DFT results

r2SCAN run on La₄MgO₁₃Si₃ (P6₃), temp. 600 K finished: frequency ω at which the normalized cumulative κL of 100 nm grains reaches 50% = 56 cm-1, frequency ω at which the normalized cumulative κL of 100 nm grains reaches 90% = 459 cm-1
r2SCAN run on NiSc₃Zn₂ (P4/mmm) finished: Tc assuming an effective Coulomb repulsion μ* of 0.10 = 1.2 K, Tc assuming an effective Coulomb repulsion μ* of 0.16 = 0.31 K
HSE06 run on FeTaO₄ (iron(III) tantalate) (P2/c) finished: ε_inf = 5.21, refractive index n = 2.28, optical anisotropy Δn = 0.109, sub-gap reflectivity R = 0.153, electronic dipole polarizability = 9.15 Å³ per formula unit
r²SCAN+rVV10 run on La₄N₂STe₂ (C2/m) finished: square root of the a-axis mean-square displacement of Te at 298 K = 0.099 Å, square root of the b-axis mean-square displacement of Te at 298 K = 0.098 Å, rms thermal displacement of Te atoms parallel to c at 298 K = 0.097 Å, square root of the a-axis mean-square displacement of S at 298 K = 0.091 Å, square root of the b-axis mean-square displacement of S at 298 K = 0.090 Å, rms thermal displacement of S atoms parallel to c at 298 K = 0.093 Å